DFT results

According to PET-OMAD-S (machine-learned potential), KInSn [F4̄3m] has a formation energy from the elements of -0.08 eV per atom.

According to PET-OMat-S (machine-learned potential), Zn₃SSeTe [P3m1] has a formation energy from the elements of -0.62 eV per atom.

According to revTPSS, PdPt3Si4 [I4mm] (remark: doubtful: it includes the strain energy of another functional's geometry) has a formation energy from the elements of -0.64 eV per atom.

At the optB88-vdW level, FeCu₄ [R3̄m] (remark: doubtful: it includes the strain energy of another functional's geometry) shows a formation energy from the elements of 0.07 eV per atom.